Formula & Symmetry & System & Functional & Remark & Result \\
\hline
Si4GeC3 & P-43m & -1% biaxial strain in the (110) plane & DFT-LDA & doubtful & DOS near E$_F$ (about ±0.2 eV) 0.108 states/eV per atom \\
β1-NiZn & P4/mmm & - & DFT (PBEsol) & - & DOS near E$_F$ (about ±0.2 eV) 0.294 states/eV per atom; average Fermi velocity 7.577 10⁵ m/s \\
LaRh$_2$ & Fd$\bar{3}$m & in the YRh$_2$ lattice & DFT (PBEsol) & doubtful & DOS near E$_F$ (about ±0.2 eV) 0.447 states/eV per atom \\
CaCdSn$_2$ & P4/mmm & - & DFT (PBE) & - & DOS near E$_F$ (about ±0.2 eV) 0.454 states/eV per atom \\
Re$_2$S$_2$SeTe & - & ultrathin sheet & DFT (PBE) & - & DOS near E$_F$ (about ±0.2 eV) 0.247 states/eV per atom \\
MnP-type palladium monosilicide & Pnma & under an applied pressure of 1.5 GPa & WC & - & DOS near E$_F$ (about ±0.2 eV) 0.236 states/eV per atom \\
ZrMoN$_2$ & P$\bar{6}$m2 & (10$\bar{1}$0) biaxial strain, ε = +1% & DFT (PBE) & - & DOS near E$_F$ (about ±0.2 eV) 0.385 states/eV per atom \\
ZrN & P-6m2 & - & optB86b-vdW & - & DOS near E$_F$ (about ±0.2 eV) 0.762 states/eV per atom; average Fermi velocity 3.118 10⁵ m/s; energy relative to the rock-salt phase 391.1 meV per atom \\
RuCuGa$_4$ & Pmmm & (001) biaxial strain, ε = +0.75% & DFT (PBE) & - & DOS near E$_F$ (about ±0.2 eV) 0.354 states/eV per atom \\
ZrWHf$_2$N$_4$ & P$\bar{3}$m1 & - & RPBE & - & DOS near E$_F$ (about ±0.2 eV) 0.444 states/eV per atom \\
ordered Sn$_{0.5}$Ge$_{0.5}$Se$_2$ & Cmmm & - & r2SCAN meta-GGA & - & DOS near E$_F$ (about ±0.2 eV) 0.346 states/eV per atom \\
FeNiB$_2$ & Pmc2$_1$ & uniaxial strain ∥ [010]: +1.6% & LAK & doubtful & DOS near E$_F$ (about ±0.2 eV) 0.138 states/eV per atom \\
vanadium ditelluride (VTe$_2$) & - & ultrathin sheet, uniaxial strain of +2.25% in the sheet plane, transverse to the shortest primitive vector & DFT (PBE) & doubtful & DOS near E$_F$ (about ±0.2 eV) 0.662 states/eV per atom; electron spin polarization in an energy window around E$_F$ 29.43 % \\
Ru$_2$ZrTiN$_4$ & Cmmm & under an applied pressure of 2 GPa & DFT (PBE) & - & DOS near E$_F$ (about ±0.2 eV) 0.650 states/eV per atom; electron spin polarization in an energy window around E$_F$ -29.03 %; maximum atom-resolved spin moment 0.431 μ_B \\
MnFe$_3$Co$_4$ & Cm & (001) biaxial strain, ε = +2.4% & RPBE & - & DOS near E$_F$ (about ±0.2 eV) 0.797 states/eV per atom; electron spin polarization in an energy window around E$_F$ -37.67 %; maximum atom-resolved spin moment 2.887 μ_B \\
cuprostibite (dicopper antimonide) & - & (001) biaxial strain, ε = +1.5% & DFT (PBE) & - & DOS near E$_F$ (about ±0.2 eV) 0.319 states/eV per atom; strain energy 3.130 meV per atom; half-trace of the in-plane stress tensor (compression negative) 1.748 GPa \\